First-principles data

PBE+U gives Ca6VCo3O12 (C2) a net moment of 0.09 μB per atom.
HSE06 predicts that Nb3VSe8 (P3m1) (+3.38% shear strain between [0001] and [1-100]) has a net moment of 0.33 μB per atom.